DFT results

* CoSi2 in No. 225, randomly distributed Ar_Co substitutional defects, c = 5.8/100 per lattice site, or 17% relative to Co sites only: GGA-PBEsol (remark: the lattice partly rebuilt itself on relaxing; a cell changed shape, which a film might not allow) typical nearest-neighbour Ar–Ar separation 3.11 Å, typical separation of Ar from its nearest Co neighbour 3.32 Å, typical separation of Ar from its nearest Si neighbour 2.71 Å, typical nearest-neighbour Co–Co separation 3.66 Å, typical separation of Co from its nearest Si neighbour 2.23 Å, typical nearest-neighbour Si–Si separation 2.46 Å